First-principles data

We ran r2SCAN on TiNb2Si2 (space group P4/mbm) and found that its phonon-limited basal-plane resistivity at 300 K is 34.06 μΩ·cm, its phonon-induced electrical resistivity in the c direction at 300 K is 20.56 μΩ·cm, its electron-phonon interaction constant lambda is 0.156 and its electron mean free path (EMFP) at 300 K is 12.47 nm. We ran r2SCAN on hexagonal IrRu3 (space group P63/mmc) and found that its phonon-limited basal-plane resistivity at 300 K is 8.068 μΩ·cm, its phonon-induced electrical resistivity in the c direction at 300 K is 6.272 μΩ·cm, its electron-phonon interaction constant lambda is 0.434 and its electron mean free path (EMFP) at 300 K is 7.851 nm. We ran r2SCAN on rhombohedral CuNiBa2 (space group R3m) (on the lattice of Ba2PtCu) and found that its phonon-limited basal-plane resistivity at 300 K is 41.55 μΩ·cm, its phonon-induced electrical resistivity in the c direction at 300 K is 45.78 μΩ·cm, its electron-phonon interaction constant lambda is 0.386 and its electron mean free path (EMFP) at 300 K is 5.245 nm. When hexagonal CuNiTa (space group P-6m2) is calculated with r2SCAN, the phonon-limited basal-plane resistivity at 300 K is 29.86 μΩ·cm, the phonon-induced electrical resistivity in the c direction at 300 K is 24.18 μΩ·cm, the electron-phonon interaction constant lambda is 0.739 and the electron mean free path (EMFP) at 300 K is 3.296 nm. When TaNb3 (space group P4/nmm) is calculated with r2SCAN, the phonon-limited basal-plane resistivity at 300 K is 21.58 μΩ·cm, the phonon-induced electrical resistivity in the c direction at 300 K is 23.71 μΩ·cm, the electron-phonon interaction constant lambda is 1.385 and the electron mean free path (EMFP) at 300 K is 2.269 nm. When MgZn4 (space group I4/m) is calculated with r2SCAN, the phonon-limited basal-plane resistivity at 300 K is 9.783 μΩ·cm, the phonon-induced electrical resistivity in the c direction at 300 K is 10.20 μΩ·cm, the electron-phonon interaction constant lambda is 0.774 and the electron mean free path (EMFP) at 300 K is 8.133 nm. We ran r2SCAN on Pt3Ag (space group P4/mmm) and found that its phonon-limited basal-plane resistivity at 300 K is 14.79 μΩ·cm, its phonon-induced electrical resistivity in the c direction at 300 K is 29.45 μΩ·cm, its electron-phonon interaction constant lambda is 0.626 and its electron mean free path (EMFP) at 300 K is 5.389 nm. We ran r2SCAN on rhombohedral Hf3CN (space group R3m) and found that its phonon-limited basal-plane resistivity at 300 K is 65.21 μΩ·cm, its phonon-induced electrical resistivity in the c direction at 300 K is 63.06 μΩ·cm, its electron-phonon interaction constant lambda is 0.643 and its electron mean free path (EMFP) at 300 K is 3.318 nm. When trigonal Al9CuTi2 (space group P-3m1) is calculated with r2SCAN, the phonon-limited basal-plane resistivity at 300 K is 13.78 μΩ·cm, the phonon-induced electrical resistivity in the c direction at 300 K is 29.28 μΩ·cm, the electron-phonon interaction constant lambda is 0.403 and the electron mean free path (EMFP) at 300 K is 8.153 nm. When hexagonal CuZnZr (space group P-6m2) is calculated with PBEsol, the phonon-limited basal-plane resistivity at 300 K is 86.35 μΩ·cm, the electron-phonon interaction constant lambda is 0.701 and the electron mean free path (EMFP) at 300 K is 2.884 nm. We ran PBEsol on NiRhAl2 (space group P3m1) (on the lattice of NiCuAl2) and found that its phonon-limited basal-plane resistivity at 300 K is 10.73 μΩ·cm, its phonon-induced electrical resistivity in the c direction at 300 K is 24.38 μΩ·cm, its electron-phonon interaction constant lambda is 0.308 and its electron mean free path (EMFP) at 300 K is 7.582 nm. We ran r2SCAN on hexagonal TaB4 (space group P63/mmc) and found that its phonon-limited basal-plane resistivity at 300 K is 29.36 μΩ·cm, its phonon-induced electrical resistivity in the c direction at 300 K is 7.143 μΩ·cm, its electron-phonon interaction constant lambda is 0.488 and its electron mean free path (EMFP) at 300 K is 7.864 nm.